DFT results

We ran r2SCAN on Au2Ag3La2 (space group C2/m, monoclinic) and found that its quadrupole coupling size (Au) is 287 MHz and its highest NQR line (Au) is 145 MHz.

When Au2PdSb6 (space group P-31m, trigonal) is calculated with r2SCAN+rVV10, the quadrupole coupling size (Au) is 33.9 MHz and the highest NQR line (Au) is 17.0 MHz.

When TiAuGa2 (space group P4/mmm) is calculated with r2SCAN, the quadrupole coupling size (Au) is 244 MHz and the highest NQR line (Au) is 122 MHz.

We ran r2SCAN on Ir5CoSc2B2 (space group P4/mbm, tetragonal) and found that its quadrupole coupling size (Co) is 94.7 MHz, its highest NQR line (Co) is 20.3 MHz and its field gradient's asymmetry (B) is 0.10.

When IrNi4Ti (space group C2/m, monoclinic) is calculated with r2SCAN, the quadrupole coupling size (Ir) is 205 MHz and the highest NQR line (Ir) is 105 MHz.

When BiIrCa2N (space group P4/mmm, tetragonal) is calculated with r2SCAN, the quadrupole coupling size (Ir) is 1127 MHz and the highest NQR line (Ir) is 564 MHz.

We ran r2SCAN on CaLa2Ir9 (space group R-3m) and found that its quadrupole coupling size (La) is 6.34 MHz and its highest NQR line (La) is 1.36 MHz.

We ran r2SCAN on AuIr2B2 (space group I4/mmm, tetragonal) and found that its quadrupole coupling size (Au) is 146 MHz and its highest NQR line (Au) is 73.2 MHz.